Simulation summary

Cr₂PtN (#59) by r2SCAN meta-GGA → states at the Fermi level 0.37 per eV per atom
ScTi₂Nb (#123) by r2SCAN meta-GGA → log moment slope with log volume 1.67, hydrostatic bulk modulus 89.0 GPa